With phonons alone in PBEsol, at 300 K, we obtain for V3MnFe2C (space group Fd-3m) an electron MFP at 300 K of 1.5 nm.